Computed values

Crystal  Space group  System  Functional  Remark  net spin magnetisation per cell [Bohr magnetons]  Highest spin magnetic moment among all atomic sites [Bohr magnetons]
K2CrOF5  Cmcm  sulfur dopant on a fluorine site (site 2 of 3), x_S = 10%  optB86b-vdW+U  -  3  1.368
Cu2SO5  C2/m  bismuth dopant on a copper site (4-fold site), x_Bi = 25%  r2SCAN  -  1.999  0.624
Cd4Zn3S6Se  R3m  neutral cadmium vacancy defect (site 2 of 4), periodic cell with 42 atoms  LDA  doubtful  0.372  0.090
Ba3SrNb2O9  P-3m1  scandium dopant on a barium site (12-fold site), sublattice concentration 1/9  WC  doubtful: the moment doesn't fit the electron count, so bands are partly filled on this k-mesh  0.726  0.078